According to HSE06, KTlSeS (space group Ima2) (remark: doubtful: it includes the strain energy of another functional's geometry) has an excess enthalpy over a mechanical mixture of I4/mcm KTlSe$_{2}$ and I4/mcm KTlS$_{2}$ of 5.205 meV/atom.